r²SCAN+rVV10 gives a short-circuited CoSi₂(001)/Hf₀.₅Zr₀.₅O₂(001)/CoSi₂(001) capacitor with a ferroelectric Pca2_1 film and Si-terminated electrodes (4 cation planes thick, ordered alloy, fluorite-type CoSi2 strained to fit the film, abrupt single-domain model, polarization counted from cubic fluorite, at the interface that the polarization points toward) (remark: not checked against measurements; the electrode is strained by up to 5.1%) a N_contacts/A for O(film)–Si(electrode) of 7.6 per nm², a d_min(O_film–Si_electrode) of 1.73 Å, a mean contact distance between the film's oxygen and the electrode's silicon atoms of 1.73 Å, a N_contacts/A for Hf(film)–Si(electrode) of 15.1 per nm², a d_min(Hf_film–Si_electrode) of 2.82 Å and a mean contact distance between the film's hafnium and the electrode's silicon atoms of 2.96 Å.
r²SCAN+rVV10 gives a short-circuited MoSi₂(001)/Hf₀.₅Zr₀.₅O₂(001)/MoSi₂(001) capacitor with a ferroelectric Pca2_1 film and Si-terminated electrodes (8 cation planes thick, ordered alloy, tetragonal MoSi2 strained to fit the film, abrupt single-domain model, polarization counted from cubic fluorite, at the interface that the polarization points away from) (remark: not checked against measurements) a N_contacts/A for O(film)–Si(electrode) of 7.6 per nm², a d_min(O_film–Si_electrode) of 1.66 Å, a mean contact distance between the film's oxygen and the electrode's silicon atoms of 1.69 Å, a N_contacts/A for O(film)–Mo(electrode) of 1.9 per nm², a d_min(O_film–Mo_electrode) of 2.37 Å and a mean contact distance between the film's oxygen and the electrode's molybdenum atoms of 2.37 Å.